Computed values

| compound | space group | case | method | remark | sodium Bader net charge at a total defect charge of +1 [e] | sodium Bader net charge at a total defect charge of -1 [e] | sodium Bader net charge at a total defect charge of -3 [e] |
|---|---|---|---|---|---|---|---|
| HfZrO4 | P-1 | Na on Hf's site, an ordered alloy | DFT-r2SCAN | this charge state isn't settled | 0.86 | 0.87 | 0.87 |